First-principles data

TiGeO4 [#65] | DFT-r2SCAN | net magnetization 0.00 μ_B/atom
BaPdSb2 [#63] | r2SCAN+rVV10 | net magnetization 0.00 μ_B/atom